- Zr2WTiTe8 (space group C2/m), sheet, 1 layer: HSE06 hybrid DFT work function 4.81 eV
- Mg2SeTe(11-20) surface (space group R-3m), 6.0 Å slab: GGA-PBEsol work function 4.55 eV
- Cs2CrF6(110) surface (space group Fm-3m), 12.6 Å slab: r2SCAN meta-GGA (remark: doubtful: the cells may differ in a second way, such as a distortion that only some of them made, so their differences needn't come from the stated change) theoretical band gap 0.45 eV
- La2YScO6 (space group P-6m2): B1WC theoretical band gap 2.96 eV
- Ag2CdSiS3Se(010) surface (space group Cm), 7.8 Å slab: MS0 (remark: doubtful: it includes the strain energy of another functional's geometry) surface energy 0.34 J/m2
- NbNi2(110) surface (space group Cmcm), 7.7 Å slab: GGA-PBEsol surface energy 2.49 J/m2
- Ca3Mg2Al7, (100) thin film, around 14 Å in thickness, indices relative to the ordered structure's axes, outermost Al exchanged for Sn: GGA-PBEsol (remark: doubtful: a label or description may not fit the structure that was computed) height between the outermost atoms 12.70 Å, distance from a replaced site to the nearest atom of the rest of the film 2.892 Å
- Sc5As3 (space group P63/mcm), neutral Sc-site vacancy (8-fold site), supercell size: 48 atoms: r2SCAN meta-GGA density of states within about 0.4 eV of the Fermi level 0.691 states/eV per atom
- Sn3S5Se (space group P31m), 2D sheet, 1L: HSE06+BSE binding energy of the lowest direct exciton 0.838 eV
- Ti4NbMo3Fe4 (space group P2/m): MACE-MPA-0 (machine-learned potential) volume 15.0 Å³/atom
- Sc2Hf3ZrAl6 (space group Imm2): PET-OMAD-S (machine-learned potential) bulk modulus 95 GPa
- La2Sc2HfZrPt4 (space group C222): PET-OMat-S (machine-learned potential) volume 23.4 Å³/atom
- Ti4Ir3(010) surface (space group P-1), 11.5 Å slab: MACE-MPA-0 (machine-learned potential) (remark: doubtful) surface energy 1.94 J/m2
- BaSiTe3 (space group P-1), (100) surface, 16.9 Å film: MACE-MPA-0+D3(BJ) (machine-learned potential) surface energy 0.26 J/m2
- MgCdZn2Te4 (space group P3m1), Se substituting for Te (next to 4 Zn), 1 in 16: WC (remark: doubtful: it includes the strain energy of another functional's geometry) substitution energy -0.38 eV
- YZrZn4 (space group F-43m), neutral Zr-site vacancy, supercell size: 24 atoms: r2SCAN meta-GGA mean outward shift of the defect site's first shell of neighbours 0.028 Å, largest shift of a host atom 0.319 Å
- layered lithium niobite, Ag incorporated on the Nb sublattice, substituted fraction x = 1/8: HSE06 hybrid DFT theoretical gap between filled and empty levels 0.552 eV, net spin moment of the cell 2 μB, largest spin moment on one atom 0.278 μB
- Sr3NiPbO6 (space group R-3c): HSE06 hybrid DFT lattice constant a 9.703 Å, lattice constant c 11.32 Å
- K2CdGeSeS3 (space group Cm): DFT-LDA (remark: doubtful: it includes the strain energy of another functional's geometry) energy of formation -0.88 eV/atom
- ditungsten nitride (space group P63/mmc), neutral W-site vacancy, tungsten-rich, 24 atoms/cell: GGA-PBEsol defect formation energy 2.44 eV
- MgHgSe2(100) surface (space group Pna21), 7.4 Å slab: HSE06 hybrid DFT ionization energy 6.37 eV
- MgRh3In2 (space group P4/mmm), Tl incorporated on the In sublattice, substituted fraction x = 1/8: r2SCAN meta-GGA substitution energy 1.29 eV
- Sr2AgCu3P4 (space group P-4m2), neutral P-site vacancy (site 2 of 3), supercell size: 30 atoms: GGA-PBEsol (remark: doubtful: it relaxed to a cell whose proportions differ from the given one's by over 8%) density of states within about 0.4 eV of the Fermi level 0.332 states/eV per atom
- Sc6InGa5 (space group Immm), neutral Sc-site vacancy (next to 6 Ga, 2 In and 6 Sc), supercell size: 24 atoms: HSE06 hybrid DFT density of states within about 0.4 eV of the Fermi level 0.440 states/eV per atom
- β-silver aluminate, Br incorporated on the O sublattice (2-fold site), substituted fraction x = 1/16: DFT-LDA (remark: doubtful: it includes the strain energy of another functional's geometry) substitution energy 3.50 eV
- CdMn2Br6 (space group P-31m), 2D sheet, 2-layer slab: BEEF-vdW (remark: doubtful) hole mass (harmonic mean over directions) 1.056 m_e
- Hf2Ni3CuAl2(11-20) surface (space group P3m1), 6.1 Å slab: r2SCAN+rVV10 work function 4.63 eV
- PbCdOCl2 (space group P21/c): GGA-PBEsol volume 22.3 Å³/atom
- Nb4AuZnC2 (space group P-6m2), neutral Zn-on-Au antisite, 32-atom cell, from the pure elements: HSE06 hybrid DFT (remark: doubtful: it includes the strain energy of another functional's geometry) defect formation energy 0.06 eV
- HfMoO4(110) surface (space group I41/amd), 3.5 Å slab: r2SCAN meta-GGA largest spin moment on one atom 1.244 μB
- Bi2Sn3As6 (space group Cm), Pb incorporated on the Sn sublattice (site 3 of 3), substituted fraction x = 1/9: HSE06 hybrid DFT (remark: doubtful: it includes the strain energy of another functional's geometry) substitution energy -0.12 eV
- InCu3O2 (space group Cmce): r2SCAN meta-GGA (remark: without LO-TO splitting) top optical phonon 636 cm-1